{"formula": "hydroxylated (-111) face of monoclinic-phase HfO2 bearing 2.3 terminal and 2.3 bridging OH groups per square nanometer", "case": "surface O atom (bonded to Hf, and to Ta of the adsorbate; 0.1 Å above the adsorbate-free surface's top heavy atom) beside reacted Ta(NMe2)5 (turned into C10H31N5Ta (with H from the slab, on Hf and O)), surface coverage 0.76 nm⁻²", "xc": "r2SCAN+rVV10", "remark": "other products may be lower", "bonded O–Hf distance [Å]": 2.00, "O–Ta bond length to the adsorbate [Å]": 1.93}